Calculated properties

At the DFT (PBEsol) level, rhombohedral CrTiCN (R3m) (at 7.5 GPa) shows a mean atomic volume of 9 Å³/atom. At the DFT (r2SCAN) level, CdZnTe2 (Cm) shows an E_form of -0.6 eV atom⁻¹. According to DFT (r2SCAN), trigonal BaLaAu2Sn2 (P-3m1) has a N(E) within ~0.2 eV of E_F of 0.593 states/eV per atom. At the PBE0+SOC level, rhombohedral LuSc3GaN5 (R3m) shows a calculated E_gap of 2.0 eV.